Computed values

## (101) surface of α-cristobalite SiO₂ with 4.9 Q³ silanols/nm², band of the Zr-O stretch of OH bonded to Zr (the higher in wavenumber of 2 such; one mode per cell) at the reacting site before the step Zr-O-H* + Hf(NMe2)4 → Zr-O-Hf(NMe2)3* + HNMe2 (earlier: ZrCl4 binds at O-H and loses Cl as HCl, then H2O replaces the grafted group's Cl with OH, releasing HCl (three times)), cell covering 1.6 square nanometres
PBEsol results
remark: such values missed their lab check in r2SCAN+rVV10; less sure, as it couples to atoms that were held
harmonic vibrational wavenumber ν̃: 703 cm⁻¹

## hydroxylated (1̄11) surface of monoclinic HfO₂ with 2.3 terminal OH/nm² and 2.3 bridging OH/nm², band of the skeletal bend at C bonded to C and three F (mixed with the symmetric C-F stretch of CF bonded to C and two F; skeletal bend at C bonded to C and two O; the highest in wavenumber of 4 such; one mode per cell) at the reacting site after the step OH* + CF3COOH → O2CCF3* + H2O, cell covering 1.3 square nanometres
rev-vdW-DF2 results
remark: such values missed their lab check in r2SCAN+rVV10; the product may have lower forms
harmonic vibrational wavenumber ν̃: 695 cm⁻¹